Calculated properties

[RPBE on rescaled rev-vdW-DF2 geometries] Mo in place of one Ni atom 3.3 Å below the Ni/Si-terminated NiSi(010) surface, axes b < a < c (remark: the same calculation in rev-vdW-DF2 missed its lab check on pure metals): Mo-on-Ni substitutional formation energy E_form with chemical potentials from the elemental solids (Ni ferromagnetic) = 1.41 eV, segregation energy relative to the equivalent site 5.0 Å below the surface (negative if this site is favored) = -0.14 eV
[RPBE on rescaled rev-vdW-DF2 geometries] O_Si in RhSi(011) (MnP type, Si termination, depth 2.6 Å), O relaxes to an off-site position, axes chosen so that b < a < c (remark: the same calculation in rev-vdW-DF2 missed its lab check on pure metals): substitutional formation energy E_f (μ_O from gaseous H2O minus H2, μ_Si from bulk solid Si) = 4.38 eV, segregation energy relative to the equivalent site 4.2 Å below the surface (negative if this site is favored) = 0.28 eV
[r2SCAN+rVV10 on rescaled rev-vdW-DF2 geometries] Ni substituting for one Ta atom at a depth of 3.3 Å in Si-terminated TaSi2(10-12) (remark: the same calculation in rev-vdW-DF2 missed its lab check on pure metals): formation energy of substitutional Ni with respect to elemental solid Ta and ferromagnetic bulk Ni = 1.96 eV, segregation energy relative to the equivalent site 4.2 Å below the surface (negative if this site is favored) = -0.70 eV
[rev-vdW-DF2] In substituting for one Mo atom 0.7 Å beneath the stepped Mo(321) surface (remark: this method missed its lab check on pure metals; run without spin, though it may be magnetic): ΔE_sub (In from InH3(g) − 3/2 H2(g), Mo to Mo(s)) = -3.12 eV, segregation energy relative to the equivalent site 4.0 Å below the surface (negative if this site is favored) = -2.05 eV